Pb₃GeSSeTe₂ (Pmm2) / rev-vdW-DF2 (remark: doubtful: it includes the strain energy of another functional's geometry) / mixing energy relative to Pb₄SSeTe₂ and Ge₄SSeTe₂ in the Pmm2 structure: 7.398 meV per atom